Calculated properties

According to r2SCAN ΔSCF on r2SCAN+rVV10 geometries, an N atom (in F2HN, which has no bond to the surface; bonded to H and 2 F; donating an H bond to F) of reacted NF3 (split into F2HN (with H from the slab, with no bond to the surface) and F (on Si)) on H–Si(110) (one Si–H bond per top-layer atom) (adsorption density 0.80 nm⁻²) (remark: other products may be lower; less sure, as electrons probably drifted into a level that the hole pulls down; a charge-transfer final state, so the main line may lie higher) has a binding energy Eb of the nitrogen 1s level with respect to the vacuum level of the surface without adsorbates (calibrated to one measured line) of 408.14 eV.
According to rev-vdW-DF2, HCOOH adsorbed on Mo(110) precovered with 10.7 CO per nm² (1.12 nm² cell) has a net Bader charge of the adsorbate of 0.04 e, a change in surface work function after adsorption of -0.38 eV and a highest unscaled harmonic adsorbate frequency ω_max of 3094 cm⁻¹.
At the DD-PBE0 on HSE06 geometries level, the Ca_{Hf}-Nb_{Hf} associate in monoclinic hafnium(IV) oxide (charge 0, spin 1/2, about C1 symmetry, nucleus: Ca with 7 O at 2.21 to 2.40 Å, part of the defect, 2.27 Å from the atom with the most spin) (remark: this charge is never the stable one; the isotropic part lacks core polarization) shows an isotropic hyperfine coupling constant a_iso of ⁴³Ca of 0.96 MHz and an anisotropic ⁴³Ca hyperfine constant b (A∥ = a + 2b) of -0.49 MHz.
At the RPBE//rev-vdW-DF2 level, the Si₂Cl₆* → 2 SiCl₃* step on TiSi₂(111) (C54 phase, Si-terminated) at a precoverage of 3.7 N(CH₃)₂ per nm² (1.36 nm² of surface per periodic cell) (remark: only an estimate, as no saddle converged) shows an Ea,app (from the gas-phase reactant) of 2.67 eV.
At the r2SCAN on HSE06 geometries level, the Mg_{Al}-Mg_{Al} associate in wurtzite aluminium nitride in P6₃mc (charge +1, spin 3/2, about C1 symmetry, nucleus: Al with 4 N at 1.86 to 1.91 Å, 3.74 Å from the atom with the most spin) shows an aluminum-27 nuclear quadrupole coupling eQV_zz/h of 4.50 MHz and a spin-up minus spin-down electron count in the atom's Voronoi cell of -0.002 electrons.
At the binary-encounter-Bethe (BEB) theory on G0W0 levels//ωB97X-D3(BJ) level, gaseous MgS (name: magnesium monosulfide) (remark: this method missed its lab check) shows a total electron ionization (EI) cross-section maximum of 10.3 Å².
At the HISS level, a twofold-coordinated N with a dangling bond (bonded to two Si) near Si₃N₄/Al₀.₂₅Ga₀.₇₅N interfaces on polar Al₀.₂₅Ga₀.₇₅N faces (2.4 Å into the amorphous Si3N4 from interface 2, the N face, (000-1), of Al0.25Ga0.75N against Si3N4, total charge 0, reaction: N-H + H′2 → N-H′ + HH′) (remark: one path at one site in one model; an end point may not be fully relaxed; more than one step, with one saddle converged; the path dips below its end; not checked against measurements) shows a backward barrier of 1.24 eV.
According to HSE06 on r2SCAN geometries, an excess W atom in non-crystalline HfAl₂O₅ (q = +2, EF = Eg/2 above the VBM, average of the lowest-energy sites of all cells) (remark: not checked against measurements; a learned potential made the glass) has a solution energy relative to an isolated W atom of -4.71 eV.